DFT results

compound  space group  system  method  net spin moment [μB per atom]
trigonal FeMnTe2(11-20)  P-3m1  6.2 Å thick  DFT (PBE)  1.63
Ni2MnSi  -  (110) film, approximately 8 Å thick, with Fe on the outermost Mn sites  vdW-DF-C09  0.94